{"formula": "Ni5 Pd2 Pt1 Si4", "sg": "Pm", "case": "gallium on the silicon site (Ga_Si) (next to 5 Ni, 2 Pd and 2 Pt), substituted fraction x = 1/8", "xc": "SOGGA11", "ΔE_sub [eV]": 0.17}
{"formula": "Mo2 Ta5", "sg": "C2/m", "case": "(001) surface, 7.2 Å thick film", "xc": "PBEsol+DMFT", "largest local d moment surviving at long times in the paramagnet [Bohr magnetons]": 0.118, "maximum equal-time d-shell moment [Bohr magnetons]": 1.757, "quasiparticle mass enhancement": 1.046}
{"formula": "S1 Sc1 Se1", "sg": "C2/m", "case": "(001) surface, 20.2 Å thick film", "xc": "TM", "CBM depth below vacuum [eV]": 4.46}
{"formula": "Co2AuSe4", "sg": "I41/amd", "case": "neutral Co vacancy, 28-atom cell, from the pure elements", "xc": "DFT-HSE06", "remark": "doubtful: it includes the strain energy of another functional's geometry", "formation enthalpy [eV]": 3.30}
{"formula": "Fe4 Ni1", "case": "(10-11)-cut slab, film thickness ~8 Å, {733}-oriented with respect to the parent cubic axes, Cu in place of the outermost Fe", "xc": "DFT-r2SCAN", "work function [eV]": 4.34}
{"formula": "Ge2 Pt1 Zr2", "sg": "P4/mbm", "case": "(100) surface, 6.5 Å thick film", "xc": "r²SCAN+SOC", "CBM depth below vacuum [eV]": 3.50}
{"formula": "TaNb3Se3S3", "sg": "Pm", "xc": "DFT (LDA)", "remark": "doubtful: it includes the strain energy of another functional's geometry", "heat of formation [eV/atom]": -1.07}
{"formula": "C3 Ge2 Sn3", "sg": "Pm", "xc": "DFT-r2SCAN", "lattice parameter a [Å]": 5.326, "unit cell dimension b [Å]": 3.671, "cell length c [Å]": 7.319, "mass density [g/cm^3]": 6.236, "average nearest-neighbour interatomic distance [Å]": 1.972, "mean interatomic distance between tin and its 2 nearest neighbouring atoms [Å]": 2.237}